Calculations on interstitial-type O defect near the boundary of non-crystalline ZrO2 on non-crystalline SiO2 (distance to interface 1 = 0.6 Å, in a-ZrO2, CN(O) = 2 at q = +2, CN(Si) = 2 and CN(Zr) = 1 at q = -2) with TASK (remark: one site in one model; a metastable level in HSE06; includes a wider rearrangement of the stack; the defect moves or rebonds away from this site; not converged with the cell's size; its depth differs with its charge; the same calculation in HSE06 missed its lab check) yield a transition level above valence band of amorphous ZrO2 (0/-1) of 1.33 eV.